crystal; symmetry; system; theory; remark; result
NaSr2RuO6; P21/c; neutral Ru vacancy, 40-atom cell; HISS; doubtful; "computed largest gap near EF 1.335 eV; computed E_gap (HOMO-LUMO) 1.335 eV; cell spin magnetic moment 4 μB; max. atomic spin moment ms 0.946 μB"
Nb2VMo; F-43m; (110) surface, 4.5 Å film; HSE06; -; electronic density of states near the Fermi level (within about 0.2 eV) 1.079 states/eV per atom